DFT results

We ran MACE-MPA-0 (machine-learned potential) on rock-salt CdS in Fm-3m and found that its shear modulus (Hill average) is 30.65 GPa, its Young's modulus (Hill average) is 80.40 GPa, its elastic constant C11 is 113.3 GPa, its elastic constant C12 is 50.07 GPa, its elastic constant C44 is 30.01 GPa and its Poisson's ratio (Hill average) is 0.312. In the lab, CdS (P63mc) shows a shear modulus of 15 GPa and a Young's modulus of 45 GPa. In the lab, CdS (hexagonal, P63mc) shows a Poisson's ratio of 0.38 (polycrystal, 293 K). We ran LDA on the O2 Zr1(100) surface in P4_2/nmc (film thickness 10.8 Å) and found that its electron affinity is 2.73 eV. In the lab, O2 Zr1 (phase not stated) shows an electron affinity of 2.07 eV. We ran PET-OMat-S (machine-learned potential) on a freestanding sheet of Ge1 S4 Se4 Sn3 and found that its formation energy is -0.29 eV/atom. When a neutral Al-on-Pt antisite (AlPt) in B20 PtAl (Pt-rich case, periodic cell with 32 atoms) is calculated with WC (remark: doubtful: it includes the strain energy of another functional's geometry), the formation energy is 3.97 eV.